DFT results

Calculations on a C atom (in C8H14HfNO; bonded to H, 2 C and Hf; one of 5 alike) of the adsorbed product of the step O-Hf(C5H5)(NMe2)2* + MeOH → O-Hf(C5H5)(NMe2)(OMe)* + HNMe2 (earlier: HfCp(NMe2)3 binds at O-H and loses NMe2 as HNMe2) on α-cristobalite SiO₂(101) with 4.9 Q³ silanols/nm² (coverage 0.61 per nm²) with HSE06 ΔSCF on r2SCAN+rVV10 geometries (remark: its lab check passed, but had no case like this; the product may have lower forms) yield a binding energy E_b of the carbon 1s level with respect to the vacuum level of the surface without adsorbates (calibrated to one measured line) of 290.35 eV. With PBEsol ΔSCF on r2SCAN+rVV10 geometries, we obtain for a C atom (bonded to 3 H and N; one of 8 alike) of intact adsorbed Sn(NMe2)4 on amorphous Si3N4 with 4.3 NH2 and 4.3 NH per nm² (coverage 0.86 per nm²) (remark: its lab check passed, but had no case like this; one small patch, and a learned potential made the glass; the surface is metastable, as it has a lower form; partly dissociated, with a bond stretched by over 18%; a bond of the surface opens) a binding energy E_b of the carbon 1s level with respect to the vacuum level of the surface without adsorbates (calibrated to one measured line) of 290.02 eV. Calculations on a C atom (bonded to O, and to Ti of the surface) of intact adsorbed CO on pristine TiN(100) (coverage 0.86 per nm²) with PBEsol ΔSCF on r2SCAN+rVV10 geometries (remark: its lab check passed, but had no case like this) yield a binding energy of the C 1s photoemission line (zero at the Fermi level, calibrated using one measured line) of 285.77 eV. Calculations on a C atom (in C2H6Al; bonded to 3 H and Al) of reacted AlHMe2 (split into C2H6Al (on Ru) and H (on Ru)) on pristine RuAl(110) (coverage 1.00 per nm²) with r2SCAN ΔSCF on r2SCAN+rVV10 geometries (remark: its lab check passed, but had no case like this; other products may be lower) yield a binding energy of the C 1s photoemission line (zero at the Fermi level, calibrated using one measured line) of 283.45 eV. Calculations on a C atom (in C5MoO5; bonded to O and Mo, and to 3 W of the surface; C-O 1.31 Å, C-Mo 2.17 Å, C-surface W 2.20 to 2.32 Å) of the adsorbed product of the step Mo(CO)6 → Mo(CO)5* + CO* on pristine tungsten (110) substrate (coverage 0.88 per nm²) with RPBE ΔSCF on r2SCAN+rVV10 geometries (remark: its lab check passed, but had no case like this; the product may have lower forms) yield a binding energy of the C 1s photoemission line (zero at the Fermi level, calibrated using one measured line) of 284.62 eV. With PBEsol ΔSCF on r2SCAN+rVV10 geometries, we obtain for a C atom (bonded to H, 2 C and Co, and to Mo of the surface) of intact adsorbed CoCp2 on pristine molybdenum (110) substrate (coverage 0.89 per nm²) (remark: its lab check passed, but had no case like this; partly dissociated, with a bond stretched by over 18%) a binding energy of the C 1s photoemission line (zero at the Fermi level, calibrated using one measured line) of 284.62 eV. Calculations on a C atom (in C5H7O2; bonded to 3 H and C; one of 2 alike) of reacted acetylacetone (enol) (split into C5H7O2 (on Zr) and H (on O)) on bare m-ZrO₂(1̄11) surface (coverage 0.75 per nm²) with r2SCAN ΔSCF on r2SCAN+rVV10 geometries (remark: its lab check passed, but had no case like this; other products may be lower) yield a binding energy E_b of the carbon 1s level with respect to the vacuum level of the surface without adsorbates (calibrated to one measured line) of 290.13 eV. With PBEsol ΔSCF on r2SCAN+rVV10 geometries, we obtain for a C atom (bonded to 3 H and C; C-C 1.55 Å; one of 3 alike) of intact adsorbed W(NtBu)2(NMe2)2 on clean α-Al₂O₃(0001) slab (coverage 0.73 per nm²) (remark: its lab check passed, but had no case like this) a binding energy E_b of the carbon 1s level with respect to the vacuum level of the surface without adsorbates (calibrated to one measured line) of 290.73 eV. Calculations on a C atom (bonded to 2 C, and to 2 Ru of the surface; one of 2 alike) of intact adsorbed 3-hexyne on Ru(0001) with a quarter monolayer of atomic oxygen adsorbed at hcp hollows in a (2×2) arrangement (coverage 0.99 per nm²) with PBEsol ΔSCF on r2SCAN+rVV10 geometries (remark: its lab check passed, but had no case like this) yield a binding energy of the C 1s photoemission line (zero at the Fermi level, calibrated using one measured line) of 283.80 eV. With PBEsol ΔSCF on r2SCAN+rVV10 geometries, we obtain for a C atom (bonded to 2 H, C and Al; C-C 1.53 Å, C-Al 1.99 Å; one of 2 alike) of intact adsorbed AlEt3 on bare Si(100), with buckled dimers (p(2×2)) (coverage 0.85 per nm²) (remark: its lab check passed, but had no case like this; at best metastable, as a reacted form is lower) a binding energy E_b of the carbon 1s level with respect to the vacuum level of the surface without adsorbates (calibrated to one measured line) of 288.03 eV. With r2SCAN ΔSCF on r2SCAN+rVV10 geometries, we obtain for a C atom (in C12H14Hf; bonded to H, 2 C and Hf; one of 8 alike) of the adsorbed product of the step O-H* + O-Hf(MeCp)2(OMe)* → (O)2Hf(MeCp)2* + MeOH (earlier: Hf(MeCp)2Me(OMe) binds at O-H and loses Me as CH4) on hydroxylated m-HfO₂(1̄11) with terminal and bridging OH coverages of 2.3 and 2.3 nm⁻² (coverage 0.76 per nm²) (remark: its lab check passed, but had no case like this; the product may have lower forms) a binding energy E_b of the carbon 1s level with respect to the vacuum level of the surface without adsorbates (calibrated to one measured line) of 289.66 eV. With r2SCAN ΔSCF on r2SCAN+rVV10 geometries, we obtain for a C atom (in CH3O; bonded to 3 H and O) of reacted Ge(OMe)4 (split into C3H9GeO3 (on Cu) and CH3O (on Cu)) on pristine copper (111) substrate (coverage 1.14 per nm²) (remark: its lab check passed, but had no case like this; other products may be lower) a binding energy of the C 1s photoemission line (zero at the Fermi level, calibrated using one measured line) of 285.83 eV. With PBEsol ΔSCF on r2SCAN+rVV10 geometries, we obtain for a C atom (in C6H18N3Si; bonded to 3 H and N; one of 6 alike) of reacted SiH(NMe2)3 (split into C6H18N3Si (on Si) and H (on Ni)) on bare NiSi (010) substrate (Pnma axes, b < a, c) (coverage 0.89 per nm²) (remark: its lab check passed, but had no case like this; the thin slab distorts; the surface is metastable, as it has a lower form; other products may be lower; the hole is probably overscreened in this small cell) a binding energy of the C 1s photoemission line (zero at the Fermi level, calibrated using one measured line) of 285.91 eV.